Simulation summary

With PET-OMat-S (machine-learned potential), we obtain for a neutral Cd interstitial in K4CdCl6 (R-3c) (44-atom cell, from the pure elements) a formation energy of 1.84 eV. Calculations on neutral Hf on the Sc site in Pt6HfSc (P4/mmm) (pure-element reservoirs, 32-atom supercell) with SOGGA (remark: doubtful: it includes the strain energy of another functional's geometry) yield a formation energy of -0.36 eV. Calculations on a neutral Cd-on-Pb antisite (next to 5 S and 1 Te) in Pb2Cd2S3Te (P1) (32-atom cell, from the pure elements) with HSE06 hybrid DFT (remark: doubtful: it includes the strain energy of another functional's geometry) yield a formation energy of -0.09 eV. Calculations on neutral interstitial Cd in ordered Cd0.125Hg0.125Zn0.75Te (Cm) (pure-element reservoirs, 32-atom supercell) with DFT (PBEsol) yield a formation energy of 0.81 eV.